First-principles data

We ran revTPSS on NiCoRu (Cm) and found that its net magnetic moment μ is 0.66 μ_B/atom.
We ran PBEsol on MnNi2Co (P2/m) and found that its ρ_calc is 8.998 g/cm^3, its average nearest-neighbour interatomic distance is 2.450 Å, its length of lattice vector a is 4.218 Å, its b is 2.493 Å, its lattice parameter c is 4.272 Å and its β (conventional cell) is 108.1 °.